Calculated properties

Calculations on an ultrathin sheet of rhombohedral ScBr3 (R-3) (layer count 2) with HSE12 yield a calculated E_g^dir of 4.859 eV. Experimentally, bulk ScBr3 (R-3) has an optical gap of 3.5 eV (p to d band edge, approximate, optical absorption).

Calculations on HfTa2N (P4/nmm) with GGA-PBEsol yield a C33 of 360.5 GPa, a C44 of 86.97 GPa, a VRH Poisson's ratio of 0.340, an aggregate compressional wave velocity V_P of 4.657 km s⁻¹, a polycrystalline transverse sound velocity of 2.294 km s⁻¹ and a θ_D from the mean sound velocity of 312.2 K.

With r²SCAN, we obtain for a hexagonal Zr2Co3Al(10-10) slab (P63/mmc) (4.4 Å thin film) an E_surf of 2.20 J m⁻².

Calculations on tetragonal WS3 (P4/nmm) with PET-OMAD-S (machine-learned potential) yield a modulus of rigidity (Hill average) of 12.16 GPa, a Hill-averaged Young's modulus of 31.14 GPa, a C11 of 87.16 GPa, a C12 of 58.65 GPa, a C13 of 8.79 GPa and a C33 of 9.98 GPa.

Calculations on a neutral Se-on-P antisite in AlPSe3 (C2/m) (30-atom cell, from the pure elements) with r²SCAN (remark: doubtful: it includes the strain energy of another functional's geometry) yield a defect formation energy of 0.91 eV.

Calculations on a neutral Nb vacancy in Nb2Pd9Bi (P4/mmm) (24-atom cell) with r²SCAN yield a N(E) within ~0.4 eV of E_F of 0.435 states/eV per atom.

Calculations on tetragonal Al3PAs2 (I-4m2) with HSE06 yield a calculated maximum bandgap in the neighbourhood of the Fermi energy of 2.126 eV and a calculated highest occupied to lowest unoccupied eigenvalue gap of 2.126 eV.

With HSE06, we obtain for Ge at the As position (Ge_As) in tetragonal Sc4AsS4 (I4/m) (substitution level 1/4) a substitution energy of 1.77 eV.